DFT results

According to r2SCAN, aluminum on the zirconium site near the interface of a-ZrO2 on a-Al2O3 (a-ZrO2 side, 2.7 Å from interface 1, site with 8 O nearest neighbors) (remark: one site in one model; a metastable level in HSE06; not converged with the cell's size; the same calculation in HSE06 missed its lab check) has a transition level above valence band of amorphous ZrO2 (0/-1) of 0.52 eV.